Relaxed structures from a DFT study of these cases:
- a Si dangling bond (backed by three C) with added O near the interface of SiO2 on the polar faces of 4H-SiC (model 3)
- a Si dangling bond (backed by three C) near the interface of SiO2 on the polar faces of 4H-SiC (model 3)

They can include metastable forms and reference structures, such as a clean host or a free molecule. Learned potentials proposed many of the starting structures, and made any amorphous part.

A periodic cell (C91H7O63Si119, charge -1), relaxed in r2SCAN:
280
Lattice="11.0972 0 0 -0.4268 11.089 0 -0.2774 0.1456 26.3739" pbc="T T T"
C 4.113 4.49 0.586
C 3.27 7.48 0.586
C 0.034 0.046 0.74
C 8.029 0.783 0.663
C 5.025 1.519 0.689
C 1.954 2.177 0.744
C 10.125 3.005 0.72
C 7.129 3.761 0.661
C 1.149 5.214 0.736
C 5.508 9.64 0.674
C 9.293 5.961 0.781
C 6.308 6.703 0.752
C 0.33 8.166 0.784
C 8.508 8.974 0.811
C 2.411 10.403 0.833
Si 3.711 2.747 1.223
Si 9.768 1.256 1.268
Si 6.734 2.022 1.298
Si 0.721 3.491 1.328
Si 8.842 4.236 1.31
Si 5.842 4.975 1.29
Si 2.861 5.733 1.256
Si 8.025 7.197 1.336
Si 5.009 7.935 1.295
Si 4.186 10.877 1.275
Si -0.11 6.449 1.359
Si 2.025 8.651 1.369
Si 10.226 9.439 1.399
Si 7.173 10.178 1.361
Si 1.621 0.536 1.612
C 9.727 1.266 3.193
C 6.725 2.012 3.189
C 3.72 2.751 3.155
C 0.744 3.488 3.221
C 8.851 4.226 3.205
C 5.855 4.97 3.183
C 2.881 5.72 3.169
C -0.101 6.449 3.243
C 8.014 7.206 3.222
C 5.007 7.931 3.192
C 7.165 10.153 3.234
C 4.166 10.878 3.191
C 2.036 8.656 3.255
C 10.175 9.416 3.277
C 1.611 0.533 3.402
Si 6.299 0.287 3.843
Si 8.437 2.498 3.832
Si 5.434 3.245 3.813
Si 2.456 3.99 3.822
Si 7.573 5.464 3.831
Si 4.581 6.204 3.825
Si 6.722 8.422 3.845
Si 3.341 1.037 3.88
Si 0.309 1.782 3.902
Si 10.562 4.726 3.855
Si 1.608 6.933 3.866
Si 9.724 7.686 3.875
Si 3.741 9.158 3.857
Si 0.765 9.876 3.942
Si 8.878 10.642 3.87
C 6.301 0.28 5.736
C 8.437 2.498 5.73
C 5.442 3.242 5.713
C 2.461 3.986 5.726
C 10.571 4.726 5.748
C 7.577 5.462 5.727
C 4.586 6.203 5.721
C 6.722 8.415 5.738
C 3.328 1.031 5.767
C 0.319 1.774 5.781
C 1.61 6.938 5.758
C 9.719 7.682 5.766
C 3.739 9.159 5.752
C 0.76 9.888 5.814
C 8.869 10.634 5.761
Si 5.866 4.97 6.347
Si 1.609 0.539 6.409
Si 9.713 1.269 6.388
Si 6.724 2.007 6.35
Si 3.741 2.76 6.369
Si 0.757 3.5 6.386
Si 8.864 4.229 6.358
Si 2.887 5.707 6.374
Si -0.096 6.451 6.39
Si 8.008 7.186 6.369
Si 5.014 7.922 6.371
Si 2.04 8.656 6.412
Si 10.143 9.402 6.416
Si 7.157 10.135 6.374
Si 4.171 10.88 6.384
C 6.724 2 8.229
C 3.734 2.756 8.247
C 8.873 4.23 8.237
C 5.864 4.969 8.23
C 1.603 0.538 8.3
C 9.719 1.26 8.262
C 0.762 3.496 8.271
C 2.884 5.708 8.261
C -0.089 6.459 8.277
C 8.015 7.186 8.251
C 5.012 7.917 8.257
C 2.035 8.66 8.297
C 10.145 9.403 8.305
C 7.159 10.124 8.26
C 4.163 10.875 8.263
Si 7.155 3.735 8.837
Si 8.012 0.765 8.875
Si 5.006 1.52 8.875
Si 2.041 2.266 8.927
Si 10.149 2.983 8.883
Si 4.154 4.473 8.889
Si 1.182 5.221 8.915
Si 9.3 5.962 8.888
Si 6.31 6.695 8.874
Si 3.308 7.423 8.925
Si 8.445 8.897 8.932
Si 5.447 9.64 8.89
Si 2.456 10.388 8.925
Si 0.329 8.18 8.953
Si 10.562 11.126 8.95
C 8.009 0.75 10.747
C 7.158 3.735 10.695
C 4.997 1.518 10.752
C 2.044 2.27 10.83
C 10.15 2.968 10.757
C 4.147 4.473 10.775
C 1.178 5.221 10.806
C 9.319 5.963 10.77
C 6.321 6.697 10.751
C 3.3 7.419 10.827
C 8.457 8.884 10.845
C 5.446 9.632 10.77
C 2.451 10.396 10.815
C 0.336 8.192 10.869
C 10.555 11.127 10.866
Si 6.723 2.002 11.294
Si 8.877 4.221 11.31
Si 5.873 4.966 11.315
Si 0.74 3.497 11.428
Si 5.024 7.902 11.399
Si 7.156 10.118 11.405
Si 4.172 10.876 11.394
Si 1.602 0.549 11.471
Si 9.673 1.273 11.463
Si 3.762 2.764 11.476
Si 2.873 5.685 11.476
Si -0.079 6.457 11.469
Si 8.027 7.138 11.455
Si 2.05 8.686 11.498
Si 10.149 9.405 11.551
C 6.718 1.98 13.101
C 8.897 4.227 13.119
C 5.856 4.973 13.128
C 0.709 3.509 13.293
C 5.03 7.868 13.267
C 7.143 10.09 13.276
C 4.192 10.872 13.264
C 1.599 0.585 13.352
C 9.623 1.28 13.392
C 3.794 2.772 13.434
C 2.87 5.665 13.409
C -0.048 6.469 13.374
C 8.038 7.092 13.387
C 2.082 8.719 13.419
C 10.152 9.411 13.546
Si 6.32 0.315 13.776
Si 3.364 1.019 13.923
Si 0.242 1.813 13.936
Si 8.286 2.635 13.877
Si 5.643 3.284 13.895
Si 10.507 4.736 13.877
Si 7.538 5.24 13.885
Si 4.622 6.124 13.864
Si 6.74 8.331 13.865
Si 1.677 6.988 14.028
Si 3.852 9.155 13.961
Si 8.779 10.638 14.036
Si 2.388 3.906 14.066
Si 9.732 7.616 14.072
Si 0.814 9.985 14.101
C 7.16 3.712 15.112
O 6.432 0.527 15.391
O 3.474 0.821 15.53
O 0.079 1.983 15.524
O 10.128 4.819 15.484
O 4.803 5.923 15.477
O 6.674 8.22 15.489
O 1.896 7.219 15.649
O 4.217 9.15 15.587
O 2.099 3.658 15.661
O 9.772 7.354 15.701
O 1.037 10.249 15.73
O 8.436 10.643 15.662
H 7.185 3.707 16.197
Si 5.512 8.725 16.504
Si 7.084 11.077 16.467
Si 2.407 0.221 16.593
Si 10.111 6.002 16.599
Si 0.97 2.805 16.676
Si 4.626 6.024 17.073
Si 1.837 6.788 17.223
O 1.738 1.483 17.306
O 6.271 9.925 17.295
O 0.403 6.155 17.364
O 7.872 1.195 17.451
O 3.095 5.822 17.505
O 5.119 7.52 17.506
O 0.198 3.615 17.721
O 5.481 4.865 17.78
O 2.752 10.559 17.799
O 9.111 5.99 17.883
O 1.886 7.854 18.455
Si 7.616 1.695 18.939
O 7.081 3.219 18.983
Si 5.765 4.136 19.187
Si 9.581 6.449 19.381
O 10.521 7.79 19.447
Si 2.617 10.593 19.405
O 6.519 0.747 19.692
O 4.52 3.217 19.651
Si 0.947 8.274 19.721
O 9.009 1.571 19.75
O 1.212 9.878 19.85
O 3.878 9.696 19.914
O 3.097 0.993 20.058
O 8.195 6.852 20.109
O 10.324 5.264 20.221
O 6.049 5.269 20.301
O 5.844 7.911 20.534
Si 3.869 2.229 20.761
Si 6.772 6.621 20.804
Si 4.785 9.013 21.054
O 1.367 7.655 21.18
Si 6.297 0.668 21.305
Si 9.091 1.709 21.346
O 5.037 1.594 21.701
O 2.932 3.104 21.743
O 9.508 3.201 21.738
Si 10.353 4.573 21.674
O 5.618 10.222 21.767
O 10.131 0.66 21.997
O 7.632 1.307 21.972
O 2.893 5.771 22.08
O 3.798 8.251 22.076
O 0.717 4.318 22.307
Si 2.492 7.332 22.292
O 7.043 6.412 22.398
Si 2.31 4.338 22.564
O 9.592 5.57 22.686
O 8.735 9.636 23.253
Si 8.236 5.997 23.396
Si 9.495 11.059 23.431
O 2.022 7.603 23.864
O -0.133 11.013 24.11
O 2.68 4.244 24.169
O 8.671 7.264 24.293
Si 8.065 8.728 24.414
O 9.031 0.83 24.464
O 7.768 4.904 24.473
O 6.457 8.613 24.529
O 5.266 4.126 24.596
O 7.133 2.425 24.66
O 3.961 9.119 24.699
O 5.962 11.099 24.666
O 4.096 6.418 24.764
Si 3.171 7.735 25.05
Si 3.904 4.83 25.083
Si 7.593 0.99 25.184
Si 6.751 3.879 25.177
Si 5.391 9.671 25.192
Si 0.817 0.385 25.555
O 1.36 1.96 25.697
O 8.553 9.42 25.786
O 1.741 10.541 25.782
H 4.755 1.646 25.964
H 9.882 3.173 25.995
H 0.819 5.352 26.01
H 6.051 6.851 26.031
H 9.048 6.123 26.065
H 0.053 8.324 26.06

A periodic cell (C91H7O63Si119, charge +1), relaxed in r2SCAN:
280
Lattice="11.0972 0 0 -0.4268 11.089 0 -0.2774 0.1456 26.3739" pbc="T T T"
C 4.12 4.497 0.592
C 3.273 7.487 0.587
C 0.036 0.052 0.742
C 8.03 0.789 0.663
C 5.027 1.526 0.689
C 1.956 2.183 0.742
C 10.126 3.012 0.719
C 7.133 3.765 0.666
C 1.151 5.221 0.735
C 5.508 9.646 0.67
C 9.294 5.968 0.786
C 6.309 6.71 0.752
C 0.331 8.174 0.784
C 8.507 8.984 0.813
C 2.414 10.412 0.837
Si 3.713 2.753 1.221
Si 9.768 1.263 1.264
Si 6.735 2.028 1.296
Si 0.722 3.498 1.324
Si 8.844 4.243 1.309
Si 5.846 4.982 1.29
Si 2.863 5.74 1.253
Si 8.025 7.205 1.333
Si 5.01 7.943 1.293
Si 4.189 10.884 1.273
Si -0.109 6.457 1.357
Si 2.026 8.658 1.367
Si 10.226 9.446 1.397
Si 7.171 10.186 1.361
Si 1.62 0.544 1.613
C 9.724 1.275 3.193
C 6.722 2.021 3.191
C 3.718 2.76 3.156
C 0.742 3.497 3.221
C 8.849 4.236 3.207
C 5.854 4.98 3.185
C 2.88 5.729 3.17
C -0.102 6.459 3.244
C 8.011 7.217 3.223
C 5.005 7.941 3.193
C 7.16 10.162 3.237
C 4.165 10.887 3.193
C 2.035 8.665 3.257
C 10.172 9.425 3.278
C 1.61 0.542 3.405
Si 6.295 0.298 3.84
Si 8.433 2.508 3.825
Si 5.432 3.256 3.807
Si 2.454 4 3.815
Si 10.559 4.735 3.848
Si 7.571 5.475 3.825
Si 4.579 6.215 3.82
Si 6.717 8.431 3.841
Si 3.34 1.046 3.875
Si 0.305 1.791 3.895
Si 1.606 6.942 3.861
Si 9.72 7.695 3.869
Si 3.739 9.168 3.854
Si 0.762 9.884 3.938
Si 8.873 10.651 3.864
C 6.293 0.293 5.74
C 8.429 2.51 5.729
C 5.437 3.256 5.715
C 2.457 3.998 5.725
C 10.565 4.737 5.747
C 7.573 5.475 5.727
C 4.583 6.216 5.723
C 6.714 8.426 5.742
C 3.324 1.042 5.766
C 0.314 1.782 5.779
C 1.605 6.949 5.76
C 9.712 7.693 5.766
C 3.734 9.17 5.757
C 0.755 9.897 5.816
C 8.861 10.645 5.762
Si 6.716 2.021 6.342
Si 8.856 4.241 6.347
Si 5.862 4.985 6.339
Si 1.606 0.549 6.397
Si 9.704 1.283 6.373
Si 3.736 2.771 6.356
Si 0.751 3.509 6.37
Si 2.884 5.72 6.363
Si -0.102 6.462 6.379
Si 8.001 7.198 6.361
Si 5.008 7.932 6.37
Si 2.036 8.666 6.405
Si 10.136 9.413 6.405
Si 7.147 10.147 6.366
Si 4.163 10.89 6.381
C 6.71 2.017 8.233
C 3.727 2.768 8.243
C 8.862 4.247 8.236
C 5.862 4.989 8.235
C 1.6 0.549 8.297
C 9.703 1.28 8.254
C 0.753 3.506 8.261
C 2.881 5.723 8.261
C -0.097 6.472 8.276
C 8.005 7.202 8.253
C 5.001 7.928 8.273
C 2.028 8.67 8.302
C 10.135 9.418 8.302
C 7.143 10.138 8.262
C 4.149 10.886 8.272
Si 7.147 3.75 8.832
Si 10.979 0.062 8.916
Si 7.995 0.78 8.859
Si 4.993 1.53 8.868
Si 2.033 2.279 8.906
Si 10.137 3.002 8.865
Si 4.155 4.483 8.867
Si 1.178 5.227 8.887
Si 9.29 5.978 8.876
Si 6.305 6.714 8.879
Si 3.296 7.437 8.93
Si 0.322 8.196 8.94
Si 8.43 8.915 8.915
Si 5.431 9.654 8.892
Si 2.444 10.392 8.929
C 7.981 0.77 10.738
C 7.149 3.754 10.704
C 10.967 0.082 10.824
C 4.976 1.525 10.759
C 2.035 2.29 10.821
C 10.133 2.997 10.75
C 4.161 4.476 10.761
C 1.18 5.223 10.779
C 9.31 5.984 10.769
C 6.316 6.724 10.779
C 8.434 8.912 10.835
C 5.417 9.647 10.786
C 2.428 10.389 10.842
C 3.278 7.432 10.865
C 0.315 8.213 10.862
Si 6.7 2.021 11.289
Si 8.866 4.25 11.309
Si 5.872 4.992 11.319
Si 1.585 0.567 11.436
Si 9.647 1.299 11.419
Si 0.727 3.514 11.4
Si 2.865 5.683 11.442
Si -0.069 6.465 11.419
Si 5.003 7.92 11.422
Si 7.128 10.14 11.394
Si 4.142 10.885 11.409
Si 3.75 2.777 11.455
Si 8.035 7.171 11.458
Si 10.125 9.462 11.482
Si 2.002 8.678 11.554
C 6.688 2 13.104
C 8.878 4.256 13.133
C 5.856 4.997 13.143
C 1.574 0.641 13.32
C 9.579 1.314 13.348
C 0.673 3.523 13.287
C 3.016 5.464 13.334
C -0.047 6.443 13.287
C 4.997 7.895 13.309
C 7.101 10.118 13.27
C 4.15 10.885 13.299
C 3.792 2.798 13.438
C 10.112 9.525 13.411
C 8.06 7.135 13.459
C 1.987 8.749 13.538
Si 6.285 0.339 13.796
Si 0.193 1.818 13.85
Si 3.321 1.038 13.935
Si 8.256 2.661 13.866
Si 5.638 3.313 13.915
Si 10.486 4.776 13.876
Si 7.544 5.278 13.928
Si 4.636 6.159 13.928
Si 6.723 8.377 13.893
Si 9.799 7.746 13.959
Si 3.791 9.166 14.038
Si 8.734 10.682 13.988
Si 2.327 3.889 14.073
Si 0.737 10.091 14.09
Si 1.088 7.383 14.508
C 7.153 3.731 15.129
O -0.343 7.812 15.337
O 6.427 0.564 15.407
O 0.05 1.885 15.461
O 10.206 4.885 15.504
O 4.838 5.92 15.526
O 6.68 8.264 15.512
O 3.388 0.899 15.556
O 4.213 9.183 15.647
O 8.436 10.68 15.624
O 2.007 3.645 15.693
O 0.961 10.337 15.728
O 2.091 7.07 15.762
H 7.161 3.714 16.214
Si 0.951 2.666 16.547
Si 5.53 8.765 16.545
Si 7.102 11.116 16.469
Si 2.369 0.221 16.623
Si 10.506 4.938 17.099
Si 4.76 6.022 17.138
O 6.295 9.971 17.31
O 1.667 1.49 17.371
Si 1.975 6.678 17.351
O 7.922 1.222 17.458
O -0.079 3.453 17.506
O 0.653 5.84 17.492
O 5.193 7.54 17.539
O 3.264 5.77 17.659
O 5.65 4.871 17.807
O 2.712 10.559 17.808
O 9.333 5.591 17.998
O 1.901 7.802 18.502
Si 7.65 1.66 18.973
O 7.123 3.185 19.055
Si 5.803 4.103 19.227
Si 9.632 6.322 19.446
O 10.534 7.684 19.417
Si 2.609 10.552 19.43
O 4.532 3.174 19.603
O 6.562 0.683 19.686
O 9.051 1.56 19.773
Si 0.934 8.23 19.751
O 1.192 9.839 19.839
O 3.872 9.643 19.899
O 8.185 6.726 20.016
O 3.097 0.963 20.052
O 10.417 5.2 20.332
O 6.021 5.221 20.367
O 5.873 7.873 20.522
Si 3.891 2.202 20.747
Si 6.788 6.575 20.807
Si 4.787 8.955 21.046
O 1.332 7.642 21.214
Si 6.311 0.61 21.301
Si 9.096 1.68 21.381
O 5.062 1.562 21.668
O 2.966 3.087 21.724
O 9.453 3.186 21.793
Si 10.375 4.506 21.793
O 5.602 10.172 21.759
O 10.161 0.653 22.012
O 7.641 1.24 21.976
O 3.797 8.178 22.048
O 2.822 5.73 22.089
Si 2.47 7.298 22.314
O 0.723 4.163 22.399
O 7.128 6.415 22.384
Si 2.322 4.277 22.601
O 9.657 5.559 22.767
O 8.738 9.635 23.253
Si 8.278 6.001 23.433
Si 9.51 11.049 23.446
O 2.016 7.602 23.876
O -0.12 10.997 24.119
O 2.716 4.197 24.188
O 8.691 7.277 24.319
Si 8.066 8.736 24.42
O 9.043 0.833 24.465
O 7.785 4.908 24.49
O 6.459 8.608 24.525
O 5.288 4.14 24.598
O 7.144 2.428 24.657
O 3.965 9.116 24.687
O 5.972 11.098 24.658
O 4.086 6.413 24.758
Si 3.922 4.828 25.094
Si 3.174 7.737 25.055
Si 7.601 0.991 25.181
Si 6.766 3.879 25.184
Si 5.394 9.672 25.186
Si 0.824 0.386 25.56
O 1.365 1.962 25.699
O 8.543 9.441 25.789
O 1.752 10.547 25.788
H 4.756 1.651 25.964
H 9.882 3.18 25.994
H 0.82 5.361 26.01
H 6.049 6.856 26.031
H 9.051 6.13 26.071
H 0.054 8.331 26.06

A periodic cell (C91H7O63Si119, net moment 1 μB), relaxed in r2SCAN:
280
Lattice="11.0972 0 0 -0.4268 11.089 0 -0.2774 0.1456 26.3739" pbc="T T T"
C 4.116 4.502 0.595
C 3.266 7.49 0.574
C 0.031 0.059 0.733
C 8.025 0.795 0.657
C 5.021 1.532 0.684
C 1.952 2.19 0.738
C 10.123 3.019 0.714
C 7.127 3.77 0.664
C 1.147 5.226 0.73
C 6.305 6.715 0.744
C 5.501 9.652 0.66
C 9.291 5.972 0.778
C 0.325 8.178 0.775
C 8.502 8.99 0.805
C 2.408 10.416 0.827
Si 3.708 2.758 1.222
Si 9.765 1.27 1.259
Si 6.73 2.034 1.294
Si 0.719 3.504 1.322
Si 8.841 4.248 1.306
Si 5.842 4.987 1.291
Si 2.858 5.745 1.252
Si 8.022 7.21 1.326
Si 5.004 7.947 1.284
Si 4.181 10.891 1.266
Si -0.112 6.461 1.353
Si 2.021 8.662 1.358
Si 10.222 9.452 1.391
Si 7.166 10.191 1.353
Si 1.618 0.55 1.606
C 9.723 1.282 3.185
C 6.72 2.028 3.184
C 3.714 2.767 3.152
C 0.74 3.503 3.217
C 8.848 4.241 3.202
C 5.851 4.985 3.181
C 2.876 5.735 3.165
C -0.104 6.464 3.238
C 8.009 7.221 3.213
C 5.001 7.946 3.182
C 2.031 8.67 3.245
C 7.157 10.17 3.226
C 4.16 10.895 3.183
C 10.17 9.431 3.268
C 1.607 0.55 3.396
Si 6.292 0.306 3.832
Si 8.432 2.513 3.823
Si 5.428 3.26 3.805
Si 2.451 4.006 3.818
Si 10.558 4.74 3.849
Si 7.569 5.479 3.822
Si 4.575 6.22 3.817
Si 6.715 8.437 3.83
Si 3.734 9.175 3.844
Si 3.336 1.055 3.874
Si 0.304 1.798 3.895
Si 1.605 6.948 3.86
Si 9.72 7.7 3.863
Si 0.762 9.892 3.929
Si 8.873 10.659 3.857
C 6.29 0.304 5.725
C 8.43 2.514 5.724
C 5.433 3.259 5.706
C 2.455 4.005 5.727
C 10.566 4.742 5.746
C 7.571 5.477 5.72
C 4.579 6.22 5.716
C 6.713 8.433 5.724
C 3.73 9.181 5.74
C 8.863 10.654 5.75
C 3.32 1.054 5.765
C 0.314 1.793 5.777
C 1.608 6.954 5.756
C 9.715 7.699 5.755
C 0.758 9.907 5.801
Si 6.716 2.03 6.342
Si 8.857 4.243 6.346
Si 5.858 4.984 6.334
Si 8.001 7.204 6.35
Si 7.145 10.159 6.346
Si 1.603 0.558 6.4
Si 9.709 1.289 6.378
Si 3.735 2.782 6.368
Si 0.751 3.517 6.384
Si 2.883 5.722 6.373
Si -0.099 6.468 6.378
Si 5.003 7.944 6.351
Si 2.033 8.674 6.4
Si 10.143 9.421 6.391
Si 4.162 10.901 6.372
C 6.713 2.031 8.227
C 8.865 4.245 8.228
C 5.856 4.982 8.217
C 8.004 7.208 8.235
C 4.992 7.943 8.235
C 7.142 10.158 8.227
C 1.597 0.557 8.298
C 9.715 1.284 8.259
C 3.729 2.782 8.257
C 0.756 3.514 8.279
C 2.882 5.722 8.272
C -0.093 6.475 8.27
C 2.023 8.678 8.292
C 10.147 9.426 8.277
C 4.152 10.899 8.255
Si 8.002 0.796 8.85
Si 7.151 3.766 8.841
Si 6.278 6.71 8.827
Si 10.983 0.055 8.935
Si 4.997 1.542 8.869
Si 2.038 2.283 8.926
Si 10.139 3.009 8.887
Si 4.161 4.496 8.91
Si 1.177 5.239 8.918
Si 9.297 5.971 8.859
Si 3.293 7.442 8.916
Si 0.317 8.197 8.94
Si 8.438 8.945 8.863
Si 5.435 9.664 8.865
Si 2.448 10.404 8.915
C 7.998 0.793 10.718
C 7.161 3.773 10.713
C 9.302 5.981 10.741
C 6.269 6.718 10.686
C 8.446 8.961 10.747
C 5.431 9.659 10.749
C 4.99 1.539 10.752
C 2.049 2.283 10.836
C 10.14 3.002 10.777
C 4.173 4.503 10.83
C 1.172 5.238 10.824
C 3.276 7.436 10.825
C 2.442 10.402 10.811
C 0.315 8.202 10.872
C 10.548 11.14 10.865
Si 7.977 7.204 11.23
Si 6.716 2.036 11.276
Si 9.662 1.293 11.437
Si 0.745 3.506 11.425
Si 8.867 4.261 11.359
Si 5.916 5.015 11.379
Si 4.998 7.929 11.366
Si 7.142 10.17 11.354
Si 4.16 10.895 11.384
Si 1.601 0.551 11.457
Si 3.769 2.783 11.486
Si 2.871 5.706 11.495
Si -0.107 6.468 11.464
Si 2.029 8.695 11.498
Si 10.119 9.41 11.531
C 7.971 7.467 12.991
C 6.716 2.024 13.079
C 8.92 4.253 13.198
C 5.982 5.067 13.238
C 4.983 7.907 13.238
C 7.115 10.188 13.226
C 1.596 0.561 13.343
C 0.744 3.489 13.299
C 4.174 10.889 13.265
C 9.624 1.281 13.363
C -0.097 6.452 13.402
C 2.05 8.713 13.437
C 3.819 2.789 13.466
C 2.87 5.681 13.458
C 10.102 9.372 13.611
Si 6.298 0.374 13.758
Si 6.669 8.459 13.758
Si 3.358 1.022 13.928
Si 0.251 1.777 13.866
Si 8.292 2.617 13.874
Si 5.694 3.322 13.928
Si 10.559 4.703 13.919
Si 4.653 6.166 13.888
Si 9.508 7.477 13.922
Si 3.819 9.17 13.958
Si 8.755 10.65 14.021
Si 2.411 3.905 14.066
Si 1.625 6.99 14.051
Si 0.779 9.959 14.113
Si 7.686 5.191 14.244
O 8.624 6.421 15.005
C 7.193 3.597 15.197
O 6.405 0.566 15.379
O 6.681 8.319 15.382
O 3.439 0.819 15.546
O 0.118 1.84 15.482
O 4.847 5.968 15.501
O 10.431 4.652 15.561
O 4.191 9.126 15.592
O 8.418 10.706 15.647
O 2.094 3.598 15.699
O 1.719 7.174 15.693
O 1.034 10.211 15.75
H 7.178 3.478 16.274
Si 5.545 8.752 16.459
Si 7.064 11.126 16.452
Si 2.433 0.135 16.612
Si 1.05 2.614 16.551
Si 4.73 6.064 17.096
Si 10.585 4.807 17.157
Si 1.864 6.752 17.251
O 6.271 9.958 17.264
O 1.742 1.407 17.359
O 7.856 1.218 17.471
O 3.198 5.907 17.521
O 5.264 7.545 17.497
O 0.081 3.368 17.609
O 0.627 5.831 17.577
O 5.518 4.864 17.816
O 2.77 10.505 17.826
O 9.361 5.424 18.031
O 1.816 7.875 18.41
Si 7.579 1.66 18.978
O 7.027 3.176 19.051
Si 5.715 4.102 19.227
Si 9.639 6.236 19.439
O 10.505 7.629 19.425
Si 2.589 10.517 19.437
O 4.456 3.17 19.64
O 6.514 0.665 19.703
Si 0.901 8.222 19.716
O 8.983 1.589 19.782
O 1.148 9.835 19.831
O 3.825 9.593 19.949
O 8.176 6.636 19.981
O 3.075 0.924 20.073
O 5.959 5.221 20.366
O 10.435 5.164 20.377
O 5.904 7.878 20.505
Si 3.846 2.17 20.773
Si 6.781 6.55 20.782
Si 4.785 8.914 21.055
O 1.366 7.631 21.164
Si 6.272 0.586 21.318
Si 9.045 1.682 21.389
O 5.028 1.541 21.691
O 2.916 3.03 21.768
O 9.387 3.185 21.828
Si 10.352 4.476 21.834
O 5.572 10.146 21.777
O 10.133 0.663 21.999
O 7.604 1.213 21.993
O 2.759 5.678 22.089
O 3.837 8.078 22.053
Si 2.466 7.26 22.293
O 7.131 6.401 22.36
O 0.68 4.093 22.463
Si 2.28 4.231 22.633
O 9.657 5.552 22.798
O 8.736 9.641 23.246
Si 8.265 6.004 23.431
Si 9.501 11.06 23.437
O 2.01 7.596 23.852
O -0.126 11.017 24.105
O 2.697 4.183 24.215
O 8.675 7.286 24.307
Si 8.057 8.746 24.412
O 9.032 0.836 24.459
O 7.756 4.926 24.493
O 6.45 8.62 24.512
O 5.271 4.128 24.599
O 7.145 2.438 24.651
O 4.073 6.406 24.746
O 3.958 9.114 24.672
O 5.959 11.109 24.653
Si 3.165 7.734 25.038
Si 3.911 4.824 25.102
Si 7.592 0.998 25.177
Si 6.752 3.882 25.186
Si 5.382 9.679 25.178
Si 0.819 0.396 25.552
O 1.358 1.971 25.691
O 8.536 9.448 25.78
O 1.742 10.552 25.776
H 4.75 1.662 25.959
H 9.88 3.189 25.989
H 0.816 5.365 26.005
H 6.046 6.858 26.023
H 9.051 6.132 26.064
H 0.046 8.334 26.051
